Computed values

Ag_Al at the Σ5 (310)[001] STGB of CsCl-type RhAl (solute on the Al site 1.9 Å away from the interface plane, boundary area of 0.84 nm² per solute atom) was studied in r²SCAN (remark: not checked against measurements), where its impurity segregation energy with respect to a substitutional lattice site in bulk RhAl (negative if bound) equals -0.05 eV.